Formula; Symmetry; Theory; Remark; Formation energy [eV/atom]
Ba2Au3Si; Pmm2, #25; HSE06 hybrid DFT; -; -0.6
AgAuZnSiSe4; I-4; optB88-vdW; doubtful: it includes the strain energy of another functional's geometry; -0.3
Sc2SnN; Immm; PET-OMAD-S (machine-learned potential); doubtful: it relaxed to a cell whose proportions differ from the given one's by over 8%; -0.8
TaTi3CN; Cm, #8; rev-vdW-DF2; doubtful: it includes the strain energy of another functional's geometry; -1.0
CaTiCu2Ge; I-4m2, #119; r2SCAN meta-GGA; -; -0.2
Rb2LiScF6; Fm-3m, #225; DFT-LDA; -; -3.6
SnGeO4; Cmmm; HSE06 hybrid DFT; -; -1.6
In5Ga2Sb3As4; R3m; DFT-LDA; doubtful: it includes the strain energy of another functional's geometry; -0.1